| compound | symmetry | theory | remark | mixing enthalpy with respect to P321 Ca3Al3Si2NbO14 and P321 Ca3Ga3Si2NbO14 [meV atom⁻¹] |
|---|---|---|---|---|
| monoclinic Ca3Al2GaSi2NbO14 | No. 5 | DFT (LDA) | doubtful: it includes the strain energy of another functional's geometry | 0.454 |